First-principles data

hydroxylated α-cristobalite SiO2(101) (single silanols, 4.9 OH/nm²), surface O atom (bonded to Si, and to Si of the adsorbate; level with the adsorbate-free surface's top heavy atom) beside the adsorbed product of the step O-SiMe2(OMe)* + O3 → O-SiMe(OMe)(OOOMe)* (earlier: SiMe2(OMe)2 binds at O-H and loses OMe as MeOH), adsorbate coverage of 0.61 per nm²; HSE06 ΔSCF on r2SCAN+rVV10 geometries (remark: its lab check passed, but had no case like this; the product may have lower forms); binding energy Eb of the oxygen 1s level with respect to the vacuum level of the surface without adsorbates (calibrated to one measured line) 538.04 eV; EB(O 1s) − EB(substrate O 1s) 0.09 eV
hydroxylated monoclinic HfO2(-111) surface (2.3 terminal OH/nm², 2.3 bridging OH/nm²), O atom (bonded to C and Ti, and to Hf of the surface; one of 2 alike) of intact adsorbed Ti(OiPr)4, adsorbate coverage of 0.57 per nm²; HSE06 ΔSCF on r2SCAN+rVV10 geometries (remark: its lab check passed, but had no case like this); binding energy Eb of the oxygen 1s level with respect to the vacuum level of the surface without adsorbates (calibrated to one measured line) 536.12 eV; EB(O 1s) − EB(substrate O 1s) 0.92 eV